Simulation summary

Within RPBE on rescaled r2SCAN geometries, carbon trapped by the nitrogen vacancy in ditantalum nitride (P-31m, trigonal) (lowest-energy N site, C coordinated to 6 Ta) (remark: not checked against measurements; the lowest interstitial has a host atom off its site, which may take a high barrier to reach; in the undisturbed crystal it would dissolve less, bind to vacancies more strongly and perhaps move faster) is found to have an E_b of interstitial C to the vacancy (no ZPE, E_b > 0 for attraction) of 2.10 eV and an E_b(C–vacancy) for interstitial C (positive = bound, incl. r²SCAN ZPE) of 2.10 eV.

Within r²SCAN, Be at the Si position (Be_Si) in nickel disilicide (Fm-3m, cubic) is found to have a q_Bader(Be) of 1.57 e, a magnetic moment on the Be atom of 0 Bohr magnetons, a defect relaxation volume of -7.4 Å^3, a shortest Be-Ni interatomic distance of 2.36 Å and a shortest Be-Si interatomic distance of 2.61 Å.